Simulation summary

Formula; Case; Functional; Remark; Result
amorphous Ga-Zn mixed oxide with a molar Ga-to-Zn ratio of 2:1; "metal with the most spin at interstitial H (charge 0; with a neutral H atom or a hole on O)"; r2SCAN; "a learned potential made the glass; the isotropic part lacks core polarization; such forms are almost never the stable ones; some sites aren't minima in HSE06"; "isotropic ⁶⁷Zn hyperfine coupling (mean over 4 sites where that is Zn) -58.0 MHz; isotropic ⁶⁷Zn hyperfine coupling (lowest of 4 sites where that is Zn) -82.0 MHz; isotropic ⁶⁷Zn hyperfine coupling (highest of 4 sites where that is Zn) -44.0 MHz; scatter (1σ) of the isotropic ⁶⁷Zn hyperfine coupling (over 4 sites where that is Zn) 18 MHz"
amorphous In-Ga-Zn-O (In:Ga:Zn = 4:1:1); "Zn atom (neighbours O at 1.93, 1.98, 2.01 and 2.08 Å; H at 1.70 Å; nearest metal In at 2.92 Å; 1.7 Å from the defect) at interstitial H (charge 0; as H on metal; nearest metals Zn at 1.7 Å, In at 2.5 Å, In at 2.7 Å, Zn at 2.9 Å and In at 3.1 Å)"; r2SCAN; "a learned potential made the glass; the structure isn't a minimum in HSE06; the isotropic part lacks core polarization; this form is never the stable one in HSE06"; "isotropic ⁶⁷Zn hyperfine coupling constant -56.8 MHz; ⁶⁷Zn hyperfine principal value (smallest in magnitude) -41.5 MHz; intermediate-magnitude principal value of the ⁶⁷Zn hyperfine tensor -55.7 MHz; zinc-67 principal hyperfine parameter A of largest magnitude -73.1 MHz"
amorphous Ga-Zn mixed oxide with a molar Ga-to-Zn ratio of 1:5; "Zn atom (neighbours O at 1.91, 1.93 and 1.93 Å; nearest metal Zn at 2.95 Å; 1.92 Å from the defect) at an O vacancy (charge +1; the missing O was bonded to 4 Zn; nearest metals Zn at 1.7 Å, Zn at 1.9 Å, Zn at 2.1 Å, Zn at 2.5 Å and Zn at 3.4 Å)"; r2SCAN; "not checked against measurements; a learned potential made the glass; the isotropic part lacks core polarization; this form is never the stable one in HSE06"; "isotropic ⁶⁷Zn hyperfine coupling constant 28.6 MHz; ⁶⁷Zn hyperfine principal value (smallest in magnitude) 24.1 MHz; intermediate-magnitude principal value of the ⁶⁷Zn hyperfine tensor 24.4 MHz; zinc-67 principal hyperfine parameter A of largest magnitude 37.2 MHz"
amorphous In-Ga-Zn-O (In:Ga:Zn = 1:4:1); "Zn atom (neighbours O at 1.89, 1.94, 2.07 and 2.14 Å; nearest metal Ga at 2.76 Å; 2.69 Å from the defect) at an O vacancy holding two H (charge +1; as two H on metals; the missing O was bonded to 3 Ga and 1 Zn; nearest metals Ga at 1.8 Å, Ga at 2.0 Å, Ga at 2.4 Å, Zn at 2.5 Å and Ga at 3.5 Å)"; LAK on r²SCAN geometries; "a learned potential made the glass; the structure isn't a minimum in HSE06; the isotropic part lacks core polarization; this form is never the stable one in HSE06"; "isotropic ⁶⁷Zn hyperfine coupling constant -6.8 MHz; ⁶⁷Zn hyperfine principal value (smallest in magnitude) -6.5 MHz; intermediate-magnitude principal value of the ⁶⁷Zn hyperfine tensor -7.0 MHz; zinc-67 principal hyperfine parameter A of largest magnitude -7.1 MHz"
amorphous In-Zn mixed oxide with a molar In-to-Zn ratio of 1:3; "Zn atom (neighbours O at 1.97, 1.98, 1.99 and 2.04 Å; H at 1.76 Å; nearest metal Zn at 2.77 Å; 1.76 Å from the defect) at interstitial H (charge 0; as H on metal; nearest metals Zn at 1.8 Å, Zn at 1.8 Å, Zn at 2.4 Å, Zn at 3.0 Å and Zn at 3.1 Å)"; HSE06 on r²SCAN geometries; "a learned potential made the glass; the structure isn't a minimum in HSE06; the isotropic part lacks core polarization; this form is never the stable one in HSE06"; "isotropic ⁶⁷Zn hyperfine coupling constant -59.1 MHz; ⁶⁷Zn hyperfine principal value (smallest in magnitude) -42.9 MHz; intermediate-magnitude principal value of the ⁶⁷Zn hyperfine tensor -60.8 MHz; zinc-67 principal hyperfine parameter A of largest magnitude -73.5 MHz"
amorphous In-Ga-Zn-O (In:Ga:Zn = 1:1:2); "Zn atom (neighbours O at 1.87, 1.95, 2.02 and 2.11 Å; nearest metal Ga at 2.76 Å; 4.25 Å from the defect) at an O vacancy (charge +1; the missing O was bonded to 2 In and 1 Ga; nearest metals In at 2.1 Å, Ga at 2.5 Å, In at 2.6 Å, Zn at 3.1 Å and In at 4.0 Å)"; LAK on r²SCAN geometries; "not checked against measurements; a learned potential made the glass; the isotropic part lacks core polarization; this form is never the stable one in HSE06"; "isotropic ⁶⁷Zn hyperfine coupling constant 31.7 MHz; ⁶⁷Zn hyperfine principal value (smallest in magnitude) 30.4 MHz; intermediate-magnitude principal value of the ⁶⁷Zn hyperfine tensor 30.8 MHz; zinc-67 principal hyperfine parameter A of largest magnitude 33.9 MHz"
amorphous In-Zn mixed oxide with a molar In-to-Zn ratio of 1:5; "Zn atom (neighbours O at 1.87, 1.92 and 2.00 Å; nearest metal In at 2.81 Å; 2.88 Å from the defect) at an O vacancy holding one H (charge 0; as H on metal; the missing O was bonded to 2 In and 1 Zn; nearest metals In at 2.3 Å, Zn at 2.5 Å, Zn at 2.6 Å, In at 2.7 Å and In at 2.8 Å)"; HSE06 on r²SCAN geometries; "not checked against measurements; a learned potential made the glass; the structure isn't a minimum in HSE06; the isotropic part lacks core polarization; this form is never the stable one in HSE06"; "isotropic ⁶⁷Zn hyperfine coupling constant 139 MHz; ⁶⁷Zn hyperfine principal value (smallest in magnitude) 126 MHz; intermediate-magnitude principal value of the ⁶⁷Zn hyperfine tensor 131 MHz; zinc-67 principal hyperfine parameter A of largest magnitude 160 MHz"
amorphous Ga-Zn mixed oxide with a molar Ga-to-Zn ratio of 1:2; "Zn atom (neighbours O at 1.90, 1.93, 2.05 and 2.24 Å; nearest metal Ga at 3.17 Å; 2.8 Å from the defect) at interstitial H (charge 0; as H on metal; nearest metals Zn at 1.9 Å, Zn at 1.9 Å, Zn at 2.8 Å, Ga at 2.9 Å and Ga at 3.4 Å)"; HSE06 on r²SCAN geometries; "a learned potential made the glass; the structure isn't a minimum in HSE06; the isotropic part lacks core polarization; this form is never the stable one in HSE06"; "isotropic ⁶⁷Zn hyperfine coupling constant -4.0 MHz; ⁶⁷Zn hyperfine principal value (smallest in magnitude) -3.9 MHz; intermediate-magnitude principal value of the ⁶⁷Zn hyperfine tensor -4.0 MHz; zinc-67 principal hyperfine parameter A of largest magnitude -4.2 MHz"
low-density amorphous InGaZnO4 (5.24 g/cm³); "Zn atom (neighbours O at 1.97, 2.03, 2.05 and 2.10 Å; H at 1.76 Å; nearest metal Ga at 3.12 Å; 1.76 Å from the defect) at interstitial H (charge 0; as H on metal; nearest metals Zn at 1.7 Å, Zn at 1.8 Å, In at 3.0 Å, Zn at 3.1 Å and Ga at 3.5 Å)"; r2SCAN; "a learned potential made the glass; the structure isn't a minimum in HSE06; the isotropic part lacks core polarization; this form is never the stable one in HSE06"; "isotropic ⁶⁷Zn hyperfine coupling constant -58.4 MHz; ⁶⁷Zn hyperfine principal value (smallest in magnitude) -43.4 MHz; intermediate-magnitude principal value of the ⁶⁷Zn hyperfine tensor -56.7 MHz; zinc-67 principal hyperfine parameter A of largest magnitude -75.2 MHz"
amorphous In-Ga-Zn-O (In:Ga:Zn = 1:3:6); "Zn atom (neighbours O at 1.95, 1.97, 1.98, 2.16 and 2.34 Å; nearest metal Ga at 2.88 Å; 4.8 Å from the defect) at an O vacancy (charge +1; the missing O was bonded to 1 In, 1 Ga and 1 Zn; nearest metals Ga at 2.1 Å, In at 2.1 Å, Zn at 2.5 Å, Zn at 3.2 Å and Ga at 3.4 Å)"; LAK on r²SCAN geometries; "not checked against measurements; a learned potential made the glass; the isotropic part lacks core polarization; this form is never the stable one in HSE06"; "isotropic ⁶⁷Zn hyperfine coupling constant 18.2 MHz; ⁶⁷Zn hyperfine principal value (smallest in magnitude) 17.6 MHz; intermediate-magnitude principal value of the ⁶⁷Zn hyperfine tensor 17.8 MHz; zinc-67 principal hyperfine parameter A of largest magnitude 19.0 MHz"
amorphous In-Ga-Zn-O (In:Ga:Zn = 2:1:2); "Zn atom (neighbours O at 1.91, 1.94 and 2.04 Å; nearest metal Ga at 3.01 Å; 1.86 Å from the defect) at an O vacancy (charge +1; the missing O was bonded to 1 In, 1 Ga and 1 Zn; nearest metals Ga at 1.8 Å, Zn at 1.9 Å, In at 2.4 Å, Zn at 3.3 Å and Zn at 3.4 Å)"; HSE06 on r²SCAN geometries; "not checked against measurements; a learned potential made the glass; the isotropic part lacks core polarization; this form is never the stable one in HSE06"; "isotropic ⁶⁷Zn hyperfine coupling constant 194 MHz; ⁶⁷Zn hyperfine principal value (smallest in magnitude) 183 MHz; intermediate-magnitude principal value of the ⁶⁷Zn hyperfine tensor 185 MHz; zinc-67 principal hyperfine parameter A of largest magnitude 212 MHz"
amorphous In-Ga-Zn oxide (In:Ga:Zn = 3:1:2); "Zn atom (neighbours O at 1.90, 1.97 and 1.99 Å; nearest metal Ga at 2.68 Å; 1.96 Å from the defect) at an O vacancy (charge +1; the missing O was bonded to 1 In, 1 Ga and 2 Zn; nearest metals Ga at 1.9 Å, Zn at 2.0 Å, Zn at 2.4 Å, In at 2.6 Å and In at 3.4 Å)"; r2SCAN; "not checked against measurements; a learned potential made the glass; the isotropic part lacks core polarization; this form is never the stable one in HSE06"; "isotropic ⁶⁷Zn hyperfine coupling constant 175 MHz; ⁶⁷Zn hyperfine principal value (smallest in magnitude) 164 MHz; intermediate-magnitude principal value of the ⁶⁷Zn hyperfine tensor 166 MHz; zinc-67 principal hyperfine parameter A of largest magnitude 196 MHz"
amorphous In-Ga-Zn oxide (In:Ga:Zn = 1:3:2); "Zn atom (neighbours O at 1.86 and 1.89 Å; nearest metal Ga at 2.79 Å; 1.39 Å from the defect) at an O vacancy holding one H (charge 0; as H on metal; the missing O was bonded to 2 Ga and 1 Zn; nearest metals Zn at 1.4 Å, Ga at 1.9 Å, Ga at 2.3 Å, Zn at 3.1 Å and Zn at 3.7 Å)"; HSE06 on r²SCAN geometries; "not checked against measurements; a learned potential made the glass; the isotropic part lacks core polarization; this form is never the stable one in HSE06"; "isotropic ⁶⁷Zn hyperfine coupling constant 184 MHz; ⁶⁷Zn hyperfine principal value (smallest in magnitude) 170 MHz; intermediate-magnitude principal value of the ⁶⁷Zn hyperfine tensor 177 MHz; zinc-67 principal hyperfine parameter A of largest magnitude 204 MHz"
amorphous In-Ga-Zn-O (In:Ga:Zn = 2:1:3); "Zn atom (neighbours O at 1.90, 1.94 and 2.09 Å; H at 1.70 Å; nearest metal In at 3.04 Å; 1.7 Å from the defect) at an O vacancy holding one H (charge 0; as H on metal; the missing O was bonded to 2 In and 1 Zn; nearest metals Zn at 1.8 Å, In at 2.1 Å, In at 2.3 Å, In at 3.4 Å and Zn at 3.4 Å)"; HSE06 on r²SCAN geometries; "not checked against measurements; a learned potential made the glass; it may ionize in a larger cell; the isotropic part lacks core polarization; this form is never the stable one in HSE06"; "isotropic ⁶⁷Zn hyperfine coupling constant 43.2 MHz; ⁶⁷Zn hyperfine principal value (smallest in magnitude) 40.4 MHz; intermediate-magnitude principal value of the ⁶⁷Zn hyperfine tensor 41.3 MHz; zinc-67 principal hyperfine parameter A of largest magnitude 48.0 MHz"
amorphous In-Ga-Zn-O (In:Ga:Zn = 5:1:6); "Zn atom (neighbours O at 1.92, 1.93 and 2.04 Å; nearest metal In at 2.88 Å; 1.83 Å from the defect) at an O vacancy (charge +1; the missing O was bonded to 3 In and 1 Zn; nearest metals Zn at 1.8 Å, In at 2.3 Å, In at 2.5 Å, In at 2.8 Å and In at 2.9 Å)"; r2SCAN; "not checked against measurements; a learned potential made the glass; it may ionize in a larger cell; the isotropic part lacks core polarization; this form is never the stable one in HSE06"; "isotropic ⁶⁷Zn hyperfine coupling constant 211 MHz; ⁶⁷Zn hyperfine principal value (smallest in magnitude) 202 MHz; intermediate-magnitude principal value of the ⁶⁷Zn hyperfine tensor 205 MHz; zinc-67 principal hyperfine parameter A of largest magnitude 225 MHz"
amorphous In-Ga-Zn-O (In:Ga:Zn = 1:2:1); "Zn atom (neighbours O at 1.86, 1.87 and 1.94 Å; nearest metal Zn at 2.78 Å; 2.64 Å from the defect) at interstitial H (charge 0; as H on metal; nearest metals Zn at 1.7 Å, Zn at 2.6 Å, Ga at 2.9 Å, Ga at 3.2 Å and Zn at 3.3 Å)"; r2SCAN; "a learned potential made the glass; the structure isn't a minimum in HSE06; the isotropic part lacks core polarization; this form is never the stable one in HSE06"; "isotropic ⁶⁷Zn hyperfine coupling constant -16.8 MHz; ⁶⁷Zn hyperfine principal value (smallest in magnitude) -16.3 MHz; intermediate-magnitude principal value of the ⁶⁷Zn hyperfine tensor -16.6 MHz; zinc-67 principal hyperfine parameter A of largest magnitude -17.5 MHz"